DFT results

formula & space group & system & functional & remark & result \\
\hline
monoclinic HfO2 & P21/c & Nb on Hf's site next to a vacancy of O, on the O site with 4 Hf neighbours at a mean 2.20 Å, net spin 2 μB at charge -1 and 1 μB at charge -2 & HISS & the host also self-traps holes; such values missed their lab check & E$_{em}$^vert (h⁺ capture, initial q = -2) 5.33 eV \\
gaseous ScI2 & - & name: scandium diiodide & CCSD(T)//ωB97X-D3(BJ) & not checked against measurements & first vertical ionization energy 7.19 eV; adiabatic ionization potential 6.84 eV; adiabatic electron affinity (EA_a) 1.81 eV \\
inward diffusion of B at the Mo(110) surface & - & 1.8 B atoms/nm², from its most stable site on the surface to that up to 2.15 Å deep & BEEF-vdW + harmonic transition-state theory on rescaled rev-vdW-DF2 geometries and vibrations & not checked against measurements & decimal logarithm of the rate constant k in reciprocal seconds at 200 °C 1.9; decimal logarithm of the rate constant k in reciprocal seconds at 300 °C 3.8; decimal logarithm of the rate constant k in reciprocal seconds at 400 °C 5.2 \\
pristine NiAl (110) facet & - & surface Ni atom (bonded to 6 Al and 4 Ni, and to C of the adsorbate; 0.1 Å below the adsorbate-free surface's top heavy atom) beside reacted acetic acid (split into C2H3O (on Al and Ni) and OH (on Al and Ni)), coverage 1.08 per nm² & PBEsol ΔSCF on r²SCAN+rVV10 geometries & its lab check passed, but had no case like this; other products may be lower & BE(Ni 2p3/2) relative to the Fermi edge with single-line experimental calibration 853.42 eV; binding energy offset of the nickel 2p3/2 photoemission peak from the substrate's own peak 0.55 eV \\
low quartz (silicon dioxide) & - & S-vacancy pair (S$_{O}$–Vac$_{O}$), net spin 1 μB at charge +1 and 0 μB at charge 0, in a metastable form at charge +1 & DD-r²SCAN & one charge is never the lowest (negative U) & charge-state transition level (+1/0) referenced to the VBM 3.30 eV; charge-state transition level (+1/0) under the CBM 7.28 eV \\
fcc Cu Σ3(111)[1$\bar{1}$0] symmetric tilt GB (coherent twin) with Mo solute & - & substituting for Cu, 6.02 solute atoms per nm² & LAK + Landauer transport & the same calculation in r2SCAN missed its lab check on pure metals' clean boundaries; the solute hardly binds there; the solute's site lies off the boundary plane; may not be converged & added area-specific resistance vs. the undoped boundary 1.28 fΩ m²; Sharvin-corrected specific resistance 1.30 fΩ m²; mean reflection coefficient for electrons 59.2 %; area-normalized Landauer conductance 0.4548 ×10¹⁵ S/m² \\
nitrided SiO$_2$ on the (11$\bar{2}$0) face of 4H-SiC & - & C atom (bonded to 1 H at 1.10 Å and 3 Si at 1.87 Å; 0.7 Å into the 4H-SiC from the interface) in a stack & PBEsol ΔSCF on HSE06 geometries & atoms' shifts narrowly missed their lab check; one small model of the interface & C 1s binding energy shift relative to the average inside the 4H-SiC 0.39 eV; initial-state component of the C 1s BE shift (vs. mean BE inside the 4H-SiC) -0.10 eV; C 1s final-state shift vs. the mean BE inside the 4H-SiC 0.49 eV \\
Cl in place of one Ru atom 4.2 Å below the Ru(0001) surface & - & - & rev-vdW-DF2 & - & height of the chlorine atom over the uppermost atoms of the pristine surface -4.70 Å; Cl displacement from the ideal lattice site 0.51 Å; r(Cl–nearest Ru) 2.34 Å; net Bader charge of Cl -0.44 e; maximum relaxation distance of any host atom 0.08 Å \\
non-crystalline Si$_4$O$_5$N$_2$ & - & one triplet O2 molecule, at one cell's bottleneck, in a ring of 7 Si, 2 N and 5 O atoms, centred 2.02 Å from the nearest atom of the undisturbed glass, closest contact O to N 2.32 Å, at the transition state & r²SCAN+rVV10 & a learned potential made the glass; the search can miss sites where the gas takes an electron or reacts & total Bader charge of the molecule -0.14 e; integrated spin density on the molecule divided by the free-molecule value 0.93; molecular bond length d 1.231 Å; largest atomic displacement u$_{max}$ (glass atoms only) 0.54 Å; glass deformation energy E$_{def}$ 0.78 eV \\
the reaction SiI3N(CH3)2* → N(CH3)2* + SiI3* on Si-terminated tetragonal WSi2(112) & - & - & harmonic transition-state theory on RPBE//rev-vdW-DF2 & only an estimate, as no saddle converged; further bonds break past the saddle & log10 of the reverse rate coefficient in s⁻¹ per surface site at 300 °C, for unit coverages of the reacting species -5.9; log10 of the reactive sticking coefficient at 300 °C -13.6 \\
silicon-I & - & Sb-vacancy pair (Sb$_{Si}$–Vac$_{Si}$), charge 0, spin 1/2, about Cs symmetry, nucleus: Si with 3 Si at 2.34 to 2.35 Å and 1 Sb at 2.59 Å, 6.02 Å from the atom with the most spin & DD-PBE0 on HSE06 geometries & the ground state is unsure & ∫(ρ↑ − ρ↓) dV over the atom's Voronoi cell 0.038 electrons \\
amorphous InGaZnO4 with 6.9 OH per nm² & - & etch step *In + *OH + HF(g) → *In-F + H2O(g) (HF turning OH into H2O, with its F going to In), 1.16 nm² cell & RPBE//r²SCAN+rVV10 & not checked against measurements; one patch of a glass that a learned potential made; the surface is metastable, as it has a lower form & E$_{ads}$ before reaction (negative = bound) -0.67 eV; energy of reaction between the separated reactants and the separated products -0.63 eV; reaction energy with products still adsorbed, relative to the separated reactants -0.98 eV; desorption energy (E$_{des}$) of the gas-phase product 0.34 eV \\
an isolated pair of neutral Ag and Te atoms & - & lowest electronic state found, head-on collision, by centre-of-mass energy & scalar-relativistic CCSD(T) & not checked against measurements & distance of closest approach at 1 eV 2.001 Å; distance of closest approach at 3 eV 1.901 Å; distance of closest approach at 10 eV 1.715 Å; distance of closest approach at 30 eV 1.493 Å; distance of closest approach at 100 eV 1.228 Å; distance of closest approach at 300 eV 0.985 Å \\
rutile SnO2 & P42/mnm & W on Sn's site, charge +2, no free-carrier scattering, averaged over directions & HSE06 (partly with r²SCAN force constants) + T-matrix and Boltzmann transport & the same calculation in r2SCAN missed its lab check on dopants that give free carriers; the defect's scattering is probably a little low; the change in the bonds probably reaches beyond the atoms calculated & phononic thermal conductivity at 300 K with 1 × 10¹⁷ defects per cubic centimeter 47.7 W/m·K; lattice thermal conductivity κ$_L$ (300 K, 1e18 defects/cm³) 47.4 W/m·K; phononic thermal conductivity at 300 K with 1 × 10¹⁹ defects per cubic centimetre 44.9 W/m·K; phononic thermal conductivity at 300 K with 1 × 10²⁰ defects per cubic centimeter 32.8 W/m·K; κ$_{lat}$(300 K) at a defect concentration of 1×10²¹ cm⁻³ 15.0 W/m·K \\
wurtzite ZnO & P63mc & Cu on Zn's site next to a vacancy of Zn, charge +1, spin 2, about C1 symmetry, nucleus: O with 1 Cu at 1.94 Å and 3 Zn at 1.94 to 2.01 Å, 1.94 Å from the atom with the most spin & HSE06 & the ground state is unsure; sensitive to the k-mesh & a$_{iso}$(¹⁷O) -2.74 MHz; anisotropic ¹⁷O hyperfine coupling constant b (A∥ = a + 2b) 1.74 MHz; ¹⁷O C$_Q$ 0.94 MHz; η$_{EFG}$ 0.80; ∫(ρ↑ − ρ↓) dV over the atom's Voronoi cell 0.074 electrons; atomic s spin population ρ$_s$ (PAW sphere) 0.002 electrons \\
aqueous cleavage of the Si-C bond of Si(CH2SiH3)(OH)2-CH2SiH3 (a cluster model of SiC or SiCO) by water (helped by H2PO4⁻) & - & 3 further explicit waters, etchant at 1 mol/L, an alternative to the lowest path found, direct path with no adduct & PBE0-D3(BJ)/SMD//B3LYP-D4 & this method missed its lab check & largest free energy barrier at 25 °C measured from the reactants or any preceding minimum 151.7 kJ mol⁻¹ \\